DFT results

Al(111) at a terrace loading of 0.9 F/nm², etch step *AlF + *F → AlF2(g) (the Al is an adatom, and takes F from the terrace), 1.10 nm² supercell by r²SCAN+rVV10 (remark: the initial surface has a lower form; the open-shell product is less sure) -> ΔZPE for the step to the separated products -0.02 eV
amorphous Ga2O3, Ga atom (bonded to 6 O; 2.88 Å from the defect) at interstitial H (charge -1; as a hydroxyl; nearest metals Ga at 2.4 Å, Ga at 2.7 Å, Ga at 2.8 Å, Ga at 2.9 Å and Ga at 3.1 Å) by DFT (r2SCAN) (remark: not checked against measurements; a learned potential made the glass; metals trap two of the electrons, and in HSE06 such forms are almost never as stable as charge +1; without the cell's charged background, about 0.2 eV higher per unit of positive charge; with the core hole its sign may differ) -> initial-state Ga 1s core-level shift (CLS) from the mean Ga binding energy in the defect-free film -0.38 eV, initial-state Ga 1s core-level binding energy shift relative to the same atom in the defect-free structure 0.13 eV